Q: What does r2SCAN+rVV10 give for Y2GeTe4 (space group P2/c)?
A: The energy of formation is -1.1 eV/atom.

Q: What does DFT (r2SCAN) give for Sm2Cr2Co15 (space group R-3m)?
A: The volume is 13 Å³/atom.

Task: estimate the DFT (r2SCAN) result for hafnium titanium vanadium arsenide (Hf₂TiVAs₂) (space group P-4m2, #115).
Answer: density 10.06 g/cm³, energy above competing phases 1 meV/atom, cohesive energy 5.58 eV/atom and states at Fermi level 0.47 per eV per atom

Q: What does r2SCAN+rVV10 give for silver gallium niobium sulfide (AgGaNb₂S₅) (space group Pmn2₁, #31)?
A: The density is 5.11 g/cm³, the energy above competing phases is 38 meV/atom, the cohesive energy is 4.90 eV/atom and the states at Fermi level is 0.05 per eV per atom.

Q: What does PBEsol+DMFT at 600 K with U = 3.5 eV, paramagnetic give for VSi₁₇N₂₄ (space group Pm, #6) (u: 3.5, double counting: following, bands: pbesol, kelvin: 600)?
A: The paramagnet's gap by DMFT is 0.0 eV, the mass enhancement by DMFT is 2.22, the electronic heat capacity coefficient γ by DMFT, per formula unit is 27.3 mJ/(mol K²), the paramagnet's largest lasting local moment along one axis by DMFT is 0.85 μB and the largest instantaneous local moment along one axis by DMFT is 1.71 μB.

Q: What does r2SCAN+rVV10 give for NbPTe₃Se (space group P4/nmm, #129)?
A: The energy of formation is -0.2 eV/atom.

Task: estimate the DFT (r2SCAN) result for Nb3MnC (space group Cmcm).
Answer: net moment 0.0 μB/atom

Task: estimate the DFT (r2SCAN) result for the (11-21) surface of CsAg(NO₃)F (space group P-6m2, #187).
Answer: surface energy 0.2 J/m2